First-principles data

r2SCAN gives tetragonal NiRh (P4/mmm, #123) a formation energy per atom of 0.04 eV/atom.

r2SCAN+U predicts that Mn3V2Si3O12 garnet has a formation energy per atom of -2.66 eV/atom.

r2SCAN+rVV10 predicts that CdIn4Sb4S (R3m) has a formation energy per atom of -0.28 eV/atom.

r2SCAN gives monoclinic Ba3As14 (P2_1/c, #14) a formation energy per atom of -0.57 eV/atom.

r2SCAN+rVV10 gives orthorhombic I a formation energy per atom of 0.00 eV/atom.

r2SCAN predicts that Pr2IrB10 (Pbam) has a formation energy per atom of -0.64 eV/atom.

r2SCAN gives orthorhombic V4GaC2 (Cmcm, #63) a formation energy per atom of -0.53 eV/atom.

r2SCAN gives monoclinic Li2SnSe3 (Cc, #9) a formation energy per atom of -0.96 eV/atom.

r2SCAN predicts that orthorhombic Th5SiSe4 (Immm, #71) has a formation energy per atom of -1.58 eV/atom.

rev-vdW-DF2 predicts that rhombohedral HgSbAs (R3m, #160) has a formation energy per atom of 0.06 eV/atom.

r2SCAN predicts that orthorhombic RbO2 (Immm, #71) has a formation energy per atom of -0.94 eV/atom. Measurements on RbO2 (CaC2 type, I4/mmm) find a formation enthalpy of -288 kJ/mol.

r2SCAN+rVV10 predicts that tetragonal TlInTe2 (I4/mcm) has a formation energy per atom of -0.48 eV/atom.

r2SCAN gives Zn2InGaO5 (P63/mmc) a formation energy per atom of -1.83 eV/atom.

r2SCAN+U predicts that triclinic CuMn2(PO4)2 (P-1, #2) has a formation energy per atom of -2.23 eV/atom.

r2SCAN predicts that orthorhombic Co8GeSi2 (Immm, #71) has a formation energy per atom of -0.10 eV/atom.

r2SCAN predicts that monoclinic Li6NBr3 (P2_1/c, #14) has a formation energy per atom of -1.23 eV/atom.